DFT results

With optB86b-vdW, we obtain for MgBe2SeS2 in Cc an atomic volume of 18 Å³ per atom.
Calculations on NbAsS in Immm (-3% uniaxial strain along [001]) with DFT (PBEsol) yield an atomic volume of 17 Å³ per atom.